Computed values

Calculations on N on P's site next to Te on P's site in zinc-blende GaP (F-43m) (charge +1, Cs symmetry) with HSE06 at r2SCAN's lattice yield a mean bond length d_N–Ga from the defect N to its 4 nearest Ga atoms (64-atom host supercell, 1×1×1 k-mesh) of 2.051 Å.